First-principles data

Compound  Symmetry  Case  Theory  Remark  Result
SnPt3S3Se5  Pm  neutral Sn(Pt) (next to 3 S and 3 Se), 24-atom cell  rVV10  -  density of electronic states g(E) within roughly 0.4 eV on either side of the Fermi level 0.184 states/eV per atom
HfZr3Mo4Si4 (hafnium zirconium molybdenum silicide)  Pm  -  SCAN+rVV10  doubtful: it includes the strain energy of another functional's geometry  E_form -0.74 eV per atom
intermetallic Hf3Mn2Fe  P4/mmm  -  PBEsol+DMFT  -  largest persistent d-electron local moment in the paramagnet 0.610 μ_B; max. d-shell μ_inst 1.949 μ_B; quasiparticle mass renormalisation 1.525
Cu4Cd2Ge2SeSTe6  Cm  -  DFT-PBEsol  -  cell volume per atom 26.0 Å³ per atom
intermetallic CoPd  P3m1  Zn(Co) (site 1 of 6), 16.7% Zn  PBEsol+DMFT  -  largest persistent d-electron local moment in the paramagnet 1.405 μ_B; max. d-shell μ_inst 1.856 μ_B
InAlBSb3  Cm  (010) facet, 6.2 Å film  SevenNet-l3i5 (machine-learned potential)  -  specific surface energy 0.36 J m⁻²
La2Pd3AgP4 (lanthanum palladium silver phosphide)  P-4m2  -  DFT-r2SCAN  -  E_form -0.97 eV per atom
InGa3Se4 (indium gallium selenide)  Cm  ultrathin sheet, 1 layer  HSE06+D3  -  energy of cleavage 0.19 J m⁻²
scandium monoselenide  P-6m2  I(Se), 1 in 18  DFT-PBEsol  -  substitution energy 1.48 eV
PtNiSi2  P21/m  -  OFR2  -  cell volume per atom 13.5 Å³ per atom
Ba2Ag5BiS6  C2/m  -  MACE-MPA-0 (machine-learned potential)  -  modulus of rigidity (Hill average) 19.57 GPa; VRH-averaged elastic modulus E 52.18 GPa; Poisson's ratio (Hill) 0.333
intermetallic LaPd2Au  Pmma  (001) facet, 20.5 Å film  DFT-HSE06  -  work function φ 3.79 eV
intermetallic BaNi2Al9  P6/mmm  Sn(Al) (2-fold site), 1 in 18  DFT (LDA)  -  density of electronic states g(E) within roughly 0.4 eV on either side of the Fermi level 0.387 states/eV per atom
Ga4TeSeS2  Pm  ultrathin sheet, 1 layer  r2SCAN+D3(BJ)  -  energy of cleavage 0.24 J m⁻²
Ba2Ag6As5  I4/mmm  (101) surface, 8.9 Å film  DFT-r2SCAN  -  work function φ 4.14 eV
AlB2N2P  P3m1  -  TPSS  doubtful: the k-mesh, or the interpolation on it, may be too coarse  density of electronic states g(E) within roughly 0.4 eV on either side of the Fermi level 0.065 states/eV per atom
Te2Se  P63mc  ultrathin sheet, 4 layers  TASK  doubtful: the gap is so narrow that the bands may be crossed or inverted  theoretical lowest direct band-gap energy E_dir 0.233 eV
Sc3SiSe2  C2/c  (010) surface, 17.2 Å film  DFT-PBEsol  -  work function φ 3.87 eV
InB5P3As3  Cm  neutral In(As) (next to 2 B), 36-atom cell  DFT-HSE06  -  density of electronic states g(E) within roughly 0.4 eV on either side of the Fermi level 0.008 states/eV per atom
YSc4In3N8  C2/m  O substituting for N (next to 2 In, 2 Sc and 2 Y), 1 in 16  DFT-HSE06  -  substitution energy -2.23 eV
intermetallic CoAl3  Cmcm  neutral Al(Co), 24-atom cell  HISS  -  density of electronic states g(E) within roughly 0.4 eV on either side of the Fermi level 0.232 states/eV per atom
intermetallic TiIn3  I4/mmm  (100) facet, 8.3 Å film  DFT-r2SCAN  -  density of electronic states g(E) within roughly 0.2 eV on either side of the Fermi level 0.948 states/eV per atom
GaAl2P2As  I-4m2  -  DFT-PBEsol  -  E_form -0.47 eV per atom
NiCu4Al2  Cm  -  DFT (LDA)  -  density of electronic states g(E) within roughly 0.2 eV on either side of the Fermi level 0.325 states/eV per atom